DFT results

Calculations on rhombohedral Ni2GaSbO6 (R3) with r²SCAN+U and HSE06 yield a high-frequency relative permittivity of 4.23, an ionic dielectric constant of 6.78, a refractive index of 2.06, a double refraction of 0.014, a normal-incidence reflectance below the band gap of 0.120 and an electronic dipole polarizability of 12.8 Å³ per formula unit.
Measurements on NaBrO3 (P213) find a refractive index of 1.6168 (cubic, at 589 nm). With HSE, we obtain for cubic sodium bromate (P2_13) a high-frequency relative permittivity of 2.57, a refractive index of 1.60, a double refraction of 0.000, a normal-incidence reflectance below the band gap of 0.054 and an electronic dipole polarizability of 6.10 Å³ per formula unit.
With HSE, we obtain for monoclinic LiCoF4 (P2_1/c) a high-frequency relative permittivity of 2.50, a refractive index of 1.58, a double refraction of 0.028, a normal-incidence reflectance below the band gap of 0.051 and an electronic dipole polarizability of 5.09 Å³ per formula unit.
Calculations on orthorhombic BaEr2S4 (Pnma) with HSE yield a high-frequency relative permittivity of 5.27, a refractive index of 2.30, a double refraction of 0.056, a normal-incidence reflectance below the band gap of 0.155 and an electronic dipole polarizability of 24.7 Å³ per formula unit.
Calculations on SrHfF6 (Cmme) with HSE yield a high-frequency relative permittivity of 2.27, a refractive index of 1.51, a double refraction of 0.010, a normal-incidence reflectance below the band gap of 0.041 and an electronic dipole polarizability of 7.76 Å³ per formula unit.
Calculations on monoclinic KBe2B3O7 (C2/c) with r²SCAN yield a high-frequency relative permittivity of 2.45, an ionic dielectric constant of 2.41, a refractive index of 1.56, a double refraction of 0.097, a normal-incidence reflectance below the band gap of 0.048 and an electronic dipole polarizability of 10.8 Å³ per formula unit.
Calculations on Ba2AlMoO6 (I4/mmm) with r²SCAN+U and HSE06 yield a high-frequency relative permittivity of 4.67, an ionic dielectric constant of 22.7, a refractive index of 2.16, a double refraction of 0.032, a normal-incidence reflectance below the band gap of 0.135 and an electronic dipole polarizability of 16.5 Å³ per formula unit.
With HSE, we obtain for orthorhombic BaRu2Xe5F22 (Fmmm) a high-frequency relative permittivity of 2.39, a refractive index of 1.55, a double refraction of 0.120, a normal-incidence reflectance below the band gap of 0.046 and an electronic dipole polarizability of 43.1 Å³ per formula unit.
With r²SCAN and r²SCAN+rVV10, we obtain for Sr2LaInTe4 (P2/m) a high-frequency relative permittivity of 7.67, an ionic dielectric constant of 8.19, a refractive index of 2.77, a double refraction of 0.213, a normal-incidence reflectance below the band gap of 0.220 and an electronic dipole polarizability of 48.1 Å³ per formula unit.
In experiments on Sb2S3 (Pnma), the electronic permittivity is 7.2 (in the basal plane, 320 K, infrared reflectance) and the refractive index is 3.308 (at 1550 nm, crystalline state, ellipsometry). In experiments on Sb2S3 (stibnite, Pnma), the size of the birefringence is 0.22 (single crystal, at 656 nm, difference of two measured principal indices). Calculations on monoclinic antimony trisulfide (P2_1/m) with HSE yield a high-frequency relative permittivity of 12.4, a refractive index of 3.53, a double refraction of 1.437, a normal-incidence reflectance below the band gap of 0.312 and an electronic dipole polarizability of 23.8 Å³ per formula unit.
Experiment gives Nb2O5 (B, C2/c) a refractive index of 2.64 (at 632.8 nm). With HSE, we obtain for R-Nb2O5 (C2/m) a high-frequency relative permittivity of 4.38, a refractive index of 2.09, a double refraction of 0.085, a normal-incidence reflectance below the band gap of 0.125 and an electronic dipole polarizability of 12.4 Å³ per formula unit.
With r²SCAN+U and HSE06, we obtain for triclinic BaCoRhO6 (P1) a high-frequency relative permittivity of 8.92, an ionic dielectric constant of 9.67, a refractive index of 2.99, a double refraction of 1.452, a normal-incidence reflectance below the band gap of 0.248 and an electronic dipole polarizability of 22.0 Å³ per formula unit.
As measured, Mn3Fe2Ge3O12 (Ia-3d) has a refractive index of 2.044 (at 589 nm). Calculations on Mn3Fe2Ge3O12 (Ia-3d) with HSE yield a high-frequency relative permittivity of 4.09, a refractive index of 2.02, a double refraction of 0.000, a normal-incidence reflectance below the band gap of 0.114 and an electronic dipole polarizability of 26.8 Å³ per formula unit.
Calculations on monoclinic IrV3O9 (C2/c) with HSE yield a high-frequency relative permittivity of 5.66, a refractive index of 2.38, a double refraction of 0.066, a normal-incidence reflectance below the band gap of 0.166 and an electronic dipole polarizability of 29.0 Å³ per formula unit.
Calculations on monoclinic BaMnP2O7 (P2_1/c) with HSE yield a high-frequency relative permittivity of 2.68, a refractive index of 1.64, a double refraction of 0.022, a normal-incidence reflectance below the band gap of 0.058 and an electronic dipole polarizability of 13.3 Å³ per formula unit.
With r²SCAN, we obtain for CaZnTi2O6 (C2/c) a high-frequency relative permittivity of 3.83, an ionic dielectric constant of 8.89, a refractive index of 1.96, a double refraction of 0.059, a normal-incidence reflectance below the band gap of 0.105 and an electronic dipole polarizability of 15.8 Å³ per formula unit.